Computed values

| Crystal | Space group | System | Functional | Result | experimental value |
|---|---|---|---|---|---|
| NbWMo2S8 | Pmm2 | uniaxial strain ∥ [100]: -2% | PBE+D3(BJ) | unit-cell parameter a 3.126 angstrom; b 11.97 angstrom; lattice parameter c 5.555 angstrom; density ρ 5.794 g/cm^3; ⟨d_NN⟩ 2.402 angstrom; shortest center-to-vertex distance in the Nb coordination polyhedron 2.427 angstrom | - |
| CdSnZn2O4 | Imm2 | P = 5 GPa | PBE+D3(BJ) | unit-cell parameter a 5.598 angstrom; b 5.629 angstrom; lattice parameter c 7.022 angstrom; density ρ 6.392 g/cm^3; ⟨d_NN⟩ 2.067 angstrom; shortest center-to-vertex distance in the O coordination polyhedron 2.014 angstrom | - |
| W5Mo3 | P2 | - | r2SCAN | unit-cell parameter a 2.739 angstrom; b 8.967 angstrom; lattice parameter c 5.249 angstrom; density ρ 15.78 g/cm^3; ⟨d_NN⟩ 2.739 angstrom; β (conventional cell) 99.94 ° | - |
| alpha-tungsten monoboride | I41/amd | uniaxial strain ∥ [001]: -4.5% | r2SCAN | unit-cell parameter a 3.175 angstrom; lattice parameter c 16.14 angstrom; density ρ 15.89 g/cm^3; ⟨d_NN⟩ 2.103 angstrom; shortest center-to-vertex distance in the B coordination polyhedron 1.894 angstrom; distance from B to its farthest first-shell neighbor 1.894 angstrom | unstrained WB (I41/amd): a = 3.116, c = 16.91 Å; unstrained WB (tetragonal, I41/amd): density = 16 g/cm³ (X-ray density) |
| MgZnAl4O8 | F-43m | +1.5% isotropic strain within the (111) plane | PBEsol | unit-cell parameter a 8.161 angstrom; density ρ 3.980 g/cm^3; ⟨d_NN⟩ 1.932 angstrom; shortest center-to-vertex distance in the O coordination polyhedron 1.922 angstrom; distance from O to its farthest first-shell neighbor 1.973 angstrom; strain perpendicular to the (111) plane -0.797 % | - |
| ScAlO3 | I4/mcm | at 6 GPa | PBEsol | unit-cell parameter a 5.048 angstrom; lattice parameter c 7.131 angstrom; density ρ 4.384 g/cm^3; ⟨d_NN⟩ 1.894 angstrom; shortest center-to-vertex distance in the Al coordination polyhedron 1.783 angstrom; distance from Al to its farthest first-shell neighbor 1.868 angstrom | ScAlO3 (perovskite, Pnma) at ambient pressure: density = 4.28 g/cm³ |
| NaCoCl3 | Cmcm | +0.8% isotropic strain within the (001) plane | PBEsol | unit-cell parameter a 3.586 angstrom; b 12.14 angstrom; lattice parameter c 8.896 angstrom; density ρ 3.229 g/cm^3; ⟨d_NN⟩ 2.482 angstrom; shortest center-to-vertex distance in the Na coordination polyhedron 2.803 angstrom | - |
| Y2Ni3PCl | R3m | - | PBE | unit-cell parameter a 5.334 angstrom; lattice parameter c 15.04 angstrom; density ρ 5.652 g/cm^3; ⟨d_NN⟩ 2.391 angstrom | - |
| SiO2 | I4/mmm | - | PBEsol | unit-cell parameter a 9.022 angstrom; lattice parameter c 5.282 angstrom; density ρ 1.856 g/cm^3; ⟨d_NN⟩ 1.619 angstrom; d_min(Si–any atom) 1.617 angstrom | SiO2 (hexagonal): density = 2650 kg/m³, or 2.65 g/cm³ (298 K) |
| Ti2RuIrO8 | Cmm2 | - | PBE | unit-cell parameter a 6.589 angstrom; b 6.591 angstrom; lattice parameter c 5.965 angstrom; density ρ 6.628 g/cm^3; ⟨d_NN⟩ 1.953 angstrom; shortest center-to-vertex distance in the Ti coordination polyhedron 1.929 angstrom | - |
| FePtPdNi | Pmmm | +2% biaxial strain in the (001) plane | PBE | unit-cell parameter a 3.746 angstrom; b 3.920 angstrom; lattice parameter c 3.780 angstrom; density ρ 12.45 g/cm^3; ⟨d_NN⟩ 2.661 angstrom; shortest center-to-vertex distance in the Pd coordination polyhedron 2.661 angstrom | - |
| HfZrMo4N6 | R3 | +1.6% isotropic strain within the (0001) plane | PBE | unit-cell parameter a 5.157 angstrom; lattice parameter c 17.20 angstrom; density ρ 9.274 g/cm^3; ⟨d_NN⟩ 2.218 angstrom; shortest center-to-vertex distance in the Mo coordination polyhedron 2.204 angstrom; distance from Mo to its farthest first-shell neighbor 2.265 angstrom | - |
| Sc2Ge2Te5 | P-3m1 | - | rev-vdW-DF2 | unit-cell parameter a 4.169 angstrom; lattice parameter c 17.06 angstrom; density ρ 5.645 g/cm^3; ⟨d_NN⟩ 2.916 angstrom; shortest center-to-vertex distance in the Ge coordination polyhedron 2.964 angstrom; distance from Ge to its farthest first-shell neighbor 2.992 angstrom | - |
| BiSbSeTe2 | Cm | -3% isotropic strain within the (001) plane | PBE+D3(BJ) | unit-cell parameter a 19.52 angstrom; b 4.112 angstrom; lattice parameter c 7.522 angstrom; density ρ 7.342 g/cm^3; ⟨d_NN⟩ 2.968 angstrom; shortest center-to-vertex distance in the Se coordination polyhedron 2.827 angstrom | - |
| SnZnO2 | P4mm | P = 2 GPa | PBE+D3(BJ) | unit-cell parameter a 3.884 angstrom; lattice parameter c 15.90 angstrom; density ρ 5.986 g/cm^3; ⟨d_NN⟩ 2.098 angstrom; shortest center-to-vertex distance in the Zn coordination polyhedron 1.991 angstrom; distance from Zn to its farthest first-shell neighbor 2.025 angstrom | - |
| HfZr2TiN4 | Pmm2 | uniaxial strain ∥ [100]: -1.5% | PBE | unit-cell parameter a 3.138 angstrom; b 4.524 angstrom; lattice parameter c 6.414 angstrom; density ρ 8.477 g/cm^3; ⟨d_NN⟩ 2.212 angstrom; shortest center-to-vertex distance in the Ti coordination polyhedron 2.177 angstrom | - |